Q: What does r²SCAN+U give for LiFeGe2O6 in C2/c?
A: The elastic modulus c11 is 191 GPa, the elastic modulus c12 is 65.6 GPa, the elastic modulus c13 is 42.7 GPa, the elastic modulus c22 is 176 GPa, the elastic modulus c23 is 76.4 GPa and the elastic modulus c33 is 200 GPa.

Q: What does DFT (r2SCAN) give for tetragonal Ir4NiLa2Si3 in P-4m2?
A: The elastic modulus c11 is 251 GPa, the elastic modulus c12 is 140 GPa, the elastic modulus c13 is 136 GPa, the elastic modulus c33 is 253 GPa, the elastic modulus c44 is 66.4 GPa and the elastic modulus c66 is 79.6 GPa.

Q: What does DFT (r2SCAN) give for monoclinic AuNaS4O14 in P2_1/c?
A: The elastic modulus c46 is 0.0 GPa.

Q: What does DFT (r2SCAN) give for monoclinic Sn4IrRh2 in C2/m?
A: The elastic modulus c46 is 4.6 GPa.

Q: What does DFT (r2SCAN) give for triclinic Au2CuPS4 in P1?
A: The elastic modulus c45 is 3.4 GPa, the elastic modulus c46 is 1.5 GPa and the elastic modulus c56 is 3.5 GPa.

Task: estimate the DFT (r2SCAN) result for monoclinic SnIn2Ag2S6 in C2/m.
Answer: elastic modulus c46 -2.7 GPa

Task: estimate the DFT (r2SCAN) result for MgCd3O4 in Cmmm.
Answer: elastic modulus c44 64.5 GPa, elastic modulus c55 57.5 GPa and elastic modulus c66 66.7 GPa

Task: estimate the DFT (r2SCAN) result for orthorhombic Ru5VNb2 in Pbam.
Answer: elastic modulus c11 447 GPa, elastic modulus c12 176 GPa, elastic modulus c13 203 GPa, elastic modulus c22 445 GPa, elastic modulus c23 189 GPa and elastic modulus c33 397 GPa

Task: estimate the DFT (r2SCAN) result for monoclinic Ca3Ge2As4 in P2_1/c.
Answer: elastic modulus c46 6.0 GPa

Task: estimate the DFT (r2SCAN) result for orthorhombic CuCsO2 in Cmcm.
Answer: elastic modulus c44 11.4 GPa, elastic modulus c55 6.3 GPa and elastic modulus c66 7.0 GPa

Task: estimate the r²SCAN+rVV10 result for monoclinic La6SbP2S3 in C2/m.
Answer: elastic modulus c44 76.6 GPa, elastic modulus c55 35.4 GPa, elastic modulus c66 32.0 GPa, elastic modulus c15 21.2 GPa, elastic modulus c25 -10.4 GPa and elastic modulus c35 -7.4 GPa

Q: What does DFT (r2SCAN) give for rhombohedral IrCaO3 in R-3?
A: The elastic modulus c15 is 2.2 GPa.